clean Si(001)-2×1, band of the bend of SiH bonded to three Si (2 modes per cell) at the reacting site after the step AsH3(g) → AsH2* + H* (at the two atoms of one dimer (bare Si and bare Si)), 2.4 nm² cell | r²SCAN+rVV10 (remark: the product may have lower forms) | intensity-weighted band center in the harmonic approximation: 622 1/cm | harmonic vibrational frequency upon H-to-D isotopic substitution: 459 1/cm